Computed values

crystal, symmetry, theory, result
Zn3Se2Te, #44, Stillinger-Weber (force field), shear modulus (Hill average) 33.11 GPa; Young's modulus (Hill average) 86.53 GPa; Poisson's ratio (Hill average) 0.307; longitudinal speed of sound in a polycrystal 4.694 km/s; transverse speed of sound in a polycrystal 2.479 km/s; elastic Debye temperature 283.1 K
Y3LuCo4, #8, SevenNet-l3i5 (machine-learned potential), shear modulus (Hill average) 13.67 GPa; Young's modulus (Hill average) 38.31 GPa; highest zone-centre vibration of the computed cell 199.1 cm⁻¹; energy of mixing from YCo and LuCo in the Cmcm structure 3.272 meV/atom; Poisson's ratio (Hill average) 0.401; longitudinal speed of sound in a polycrystal 3.406 km/s
PbGe5, P3m1, PET-OMat-S (machine-learned potential), shear modulus (Hill average) 27.32 GPa; Young's modulus (Hill average) 68.58 GPa; elastic constant C11 83.75 GPa; elastic constant C12 27.58 GPa; elastic constant C13 25.27 GPa; elastic constant C33 96.51 GPa
In2GaAl2As5, #160, GGA-PBEsol, shear modulus (Hill average) 33.67 GPa; Young's modulus (Hill average) 85.90 GPa; elastic constant C11 113.9 GPa; elastic constant C12 40.70 GPa; elastic constant C13 34.84 GPa
La2CN2O2, P-3m1, GGA-PBEsol, shear modulus (Hill average) 23.06 GPa; Young's modulus (Hill average) 64.52 GPa; elastic constant C11 162.8 GPa; elastic constant C12 77.65 GPa; elastic constant C13 76.31 GPa
CoAuAg2, R3m, MACE-MPA-0 (machine-learned potential), shear modulus (Hill average) 31.77 GPa; Young's modulus (Hill average) 86.90 GPa; elastic constant C11 169.3 GPa; elastic constant C12 96.44 GPa; elastic constant C13 71.51 GPa; elastic constant C33 167.8 GPa
Pb2CdSeS2, #15, SevenNet-0 (machine-learned potential), shear modulus (Hill average) 18.78 GPa; Young's modulus (Hill average) 50.13 GPa; highest zone-centre vibration of the computed cell 221.6 cm⁻¹; Poisson's ratio (Hill average) 0.335; longitudinal speed of sound in a polycrystal 3.257 km/s; transverse speed of sound in a polycrystal 1.623 km/s
LaHfC, #59, PET-OMat-S (machine-learned potential), shear modulus (Hill average) 36.66 GPa; Young's modulus (Hill average) 86.70 GPa; Poisson's ratio (Hill average) 0.183; longitudinal speed of sound in a polycrystal 3.338 km/s; transverse speed of sound in a polycrystal 2.080 km/s; elastic Debye temperature 245.3 K
KInW2O8, P-3m1, GGA-PBEsol, shear modulus (Hill average) 16.11 GPa; Young's modulus (Hill average) 41.33 GPa; elastic constant C11 82.73 GPa; elastic constant C12 39.31 GPa; elastic constant C13 13.37 GPa; elastic constant C33 31.91 GPa
NaKCd2As2, #99, GGA-PBEsol, shear modulus (Hill average) 15.30 GPa; Young's modulus (Hill average) 39.24 GPa; elastic constant C11 73.08 GPa; elastic constant C12 14.53 GPa; elastic constant C13 18.20 GPa; elastic constant C33 35.68 GPa
In3Al2P5, I-4m2, PET-OMat-S (machine-learned potential), shear modulus (Hill average) 37.15 GPa; Young's modulus (Hill average) 94.21 GPa; elastic constant C11 125.1 GPa; elastic constant C12 28.01 GPa; elastic constant C13 51.06 GPa; elastic constant C33 98.61 GPa
Ti6SnSb2, #189, GGA-PBEsol, shear modulus (Hill average) 39.10 GPa; Young's modulus (Hill average) 106.0 GPa; elastic constant C11 179.5 GPa; elastic constant C12 117.9 GPa; elastic constant C13 93.94 GPa; elastic constant C33 145.0 GPa